Computed values

Within r2SCAN, SmGdCrNiSi₄ (100) (Pmmn) is found to have a surface energy σ of 1.66 J/m².
Within r2SCAN, LiAgSn₂F₁₀·2H₂O (11̄0) (P1) is found to have a surface energy σ of 0.21 J/m².
Within r2SCAN, Ti₃Si (Pm3̄n) is found to have a density of 4.58 g cm⁻³, a formation energy with respect to competing phases of 81 meV atom⁻¹, an E_coh of 5.13 eV atom⁻¹ and a density of states at the Fermi energy of 1.12 per eV per atom.
Within r2SCAN+rVV10, ZnFeAl₂Te₆ (R3̄m) is found to have a calculated band gap Eg of 0.00 eV.